First-principles data

BaMn3Co8Sn3As2 in P4/mmm by r²SCAN → volume 15.4 Å³/atom
ZrZnRb2SeS3 in Cm, no. 8 by r²SCAN → volume 25.7 Å³/atom
RbHfAsS in R3m by r²SCAN → volume 25.7 Å³/atom
Fe2MnB in Pnma, no. 62 by r²SCAN → volume 10.3 Å³/atom
W2Ta2Sc3RbO16 in P2/c, no. 13 by HSE06 → volume 12.7 Å³/atom
BiCe3Ge4O16 in C2, no. 5 by r²SCAN → volume 12.1 Å³/atom
InTaRh2 in I4/mmm, no. 139 by r²SCAN → volume 16.0 Å³/atom
Na2VO3 in Cmc21 by r²SCAN → volume 13.8 Å³/atom